Relaxed structures from a DFT study of the etch step CCl4(g) → CCl3 (near the surface, with no covalent bond to it) + Cl (on 1 Zn), where the CCl3 is held as a cation (CCl4 breaking its C-Cl bond) on bare zinc-blende ZnS(110)

They can include metastable forms and reference structures, such as a clean host or a free molecule. Learned potentials proposed many of the starting structures, and made any amorphous part.

A slab (CCl4S30Zn30), relaxed in r2SCAN+rVV10 with the first 24 atoms held:
65
Lattice="11.3905 0 0 0 10.7391 0 0 0 25" pbc="T T F"
S 1.898 3.935 6
S 5.695 3.935 6.001
S 9.492 3.935 6
S 1.898 9.304 6
S 5.695 9.304 6.001
S 9.492 9.304 6
Zn 0 5.002 6.551
Zn 3.797 5.002 6.551
Zn 7.594 5.002 6.551
Zn 0 10.372 6.551
Zn 3.797 10.372 6.551
Zn 7.594 10.372 6.551
S 0 1.351 8.039
S 3.797 1.351 8.039
S 7.594 1.351 8.039
Zn 1.899 2.705 7.959
Zn 5.695 2.704 7.959
Zn 9.492 2.705 7.959
S 0 6.721 8.039
S 3.797 6.72 8.039
S 7.594 6.72 8.039
Zn 1.899 8.074 7.959
Zn 5.695 8.073 7.959
Zn 9.492 8.074 7.959
Zn 3.798 0.003 9.941
Zn 7.594 0.004 9.935
Zn 11.389 0.007 9.944
S 1.899 3.999 9.933
S 5.7 3.995 9.937
S 9.488 3.995 9.937
Zn 3.803 5.357 9.921
Zn 7.593 5.37 9.937
Zn 11.387 5.354 9.921
S 1.898 9.383 9.915
S 5.698 9.38 9.932
S 9.49 9.382 9.931
S 3.788 1.34 11.847
S 7.593 1.351 11.836
S 3.814 6.73 11.792
S 7.593 6.725 11.832
S 11.373 6.731 11.791
S 0.012 1.341 11.852
Zn 1.902 2.71 11.916
Zn 5.686 2.694 11.908
Zn 9.502 2.691 11.907
Zn 1.899 8.055 11.851
Zn 5.698 8.094 11.909
Zn 9.488 8.094 11.908
Zn 3.811 5.033 13.287
Zn 7.592 4.998 13.309
Zn 11.37 5.034 13.286
Zn 7.592 10.371 13.325
Zn 0.028 10.38 13.383
Zn 3.766 10.395 13.4
S 1.896 4.009 13.834
S 1.898 9.215 13.824
S 5.687 3.938 13.866
S 9.496 3.937 13.865
S 5.69 9.31 13.875
S 9.494 9.31 13.876
Cl 3.434 1.397 15.65
Cl 0.491 1.373 15.748
C 1.993 1.107 16.68
Cl 2.031 10.206 17.305
Cl 2.035 2.276 18

A slab (CCl4S30Zn30), relaxed in r2SCAN+rVV10 with the first 24 atoms held:
65
Lattice="11.3905 0 0 0 10.7391 0 0 0 25" pbc="T T F"
S 1.898 3.935 6
S 5.695 3.935 6.001
S 9.492 3.935 6
S 1.898 9.304 6
S 5.695 9.304 6.001
S 9.492 9.304 6
Zn 0 5.002 6.551
Zn 3.797 5.002 6.551
Zn 7.594 5.002 6.551
Zn 0 10.372 6.551
Zn 3.797 10.372 6.551
Zn 7.594 10.372 6.551
S 0 1.351 8.039
S 3.797 1.351 8.039
S 7.594 1.351 8.039
Zn 1.899 2.705 7.959
Zn 5.695 2.704 7.959
Zn 9.492 2.705 7.959
S 0 6.721 8.039
S 3.797 6.72 8.039
S 7.594 6.72 8.039
Zn 1.899 8.074 7.959
Zn 5.695 8.073 7.959
Zn 9.492 8.074 7.959
Zn 0 0.001 9.937
S 1.896 4.012 9.931
S 5.695 4.013 9.916
S 9.494 4.012 9.931
Zn 0 5.375 9.934
Zn 3.796 5.374 9.943
Zn 7.594 5.375 9.943
S 1.894 9.364 9.937
S 5.695 9.368 9.933
S 9.496 9.364 9.937
Zn 3.792 10.724 9.921
Zn 7.599 10.725 9.921
S 0 1.357 11.831
S 3.779 1.361 11.791
S 7.611 1.362 11.79
S 0 6.721 11.836
S 3.807 6.708 11.849
Zn 1.895 2.726 11.908
Zn 5.694 2.685 11.852
Zn 9.496 2.725 11.908
S 7.583 6.709 11.851
Zn 1.909 8.061 11.909
Zn 5.694 8.079 11.916
Zn 9.482 8.061 11.909
Zn -0.001 5.002 13.325
Zn 0.001 10.369 13.308
Zn 3.78 10.404 13.288
Zn 7.613 10.405 13.286
Zn 3.827 5.022 13.402
Zn 7.562 5.014 13.389
S 5.694 3.843 13.826
S 5.697 9.38 13.833
S 1.9 3.94 13.874
S 9.488 3.942 13.876
S 1.906 9.307 13.866
S 9.488 9.309 13.864
Cl 4.162 6.77 15.648
Cl 7.109 6.752 15.717
C 5.614 6.504 16.668
Cl 5.586 4.878 17.328
Cl 5.584 7.703 17.961

A slab (CCl4S30Zn30), relaxed in r2SCAN+rVV10 with the first 24 atoms held:
65
Lattice="11.3905 0 0 0 10.7391 0 0 0 25" pbc="T T F"
S 1.898 3.935 6
S 5.695 3.935 6.001
S 9.492 3.935 6
S 1.898 9.304 6
S 5.695 9.304 6.001
S 9.492 9.304 6
Zn 0 5.002 6.551
Zn 3.797 5.002 6.551
Zn 7.594 5.002 6.551
Zn 0 10.372 6.551
Zn 3.797 10.372 6.551
Zn 7.594 10.372 6.551
S 0 1.351 8.039
S 3.797 1.351 8.039
S 7.594 1.351 8.039
Zn 1.899 2.705 7.959
Zn 5.695 2.704 7.959
Zn 9.492 2.705 7.959
S 0 6.721 8.039
S 3.797 6.72 8.039
S 7.594 6.72 8.039
Zn 1.899 8.074 7.959
Zn 5.695 8.073 7.959
Zn 9.492 8.074 7.959
Zn 0.001 0.002 9.935
Zn 3.793 0.004 9.941
Zn 7.592 0.003 9.936
S 1.9 3.998 9.933
S 5.696 4 9.933
S 9.498 3.999 9.934
Zn 0.007 5.366 9.932
Zn 3.797 5.365 9.93
Zn 7.597 5.358 9.925
S 1.898 9.375 9.934
S 5.693 9.379 9.923
S 9.49 9.381 9.928
S 0.001 1.349 11.832
S 3.799 1.348 11.845
S 7.589 1.349 11.835
S -0.001 6.737 11.813
S 3.79 6.721 11.816
S 7.602 6.717 11.811
Zn 1.9 2.701 11.908
Zn 5.693 2.708 11.913
Zn 9.489 2.7 11.907
Zn 1.901 8.087 11.914
Zn 5.697 8.051 11.867
Zn 9.492 8.084 11.898
Zn 3.789 5.009 13.31
Zn 7.584 5.006 13.304
Zn 11.36 5.021 13.295
Zn 0.008 10.371 13.321
Zn 7.597 10.363 13.315
Zn 3.812 10.386 13.36
S 1.873 3.964 13.844
S 5.709 9.257 13.829
S 5.687 3.947 13.863
S 9.48 3.94 13.865
S 1.907 9.307 13.878
S 9.498 9.302 13.865
Cl 5.178 0.67 16.155
Cl 3.406 2.882 16.706
C 4.749 1.937 17.348
Cl 6.154 2.974 17.621
Cl 4.273 1.158 18.865
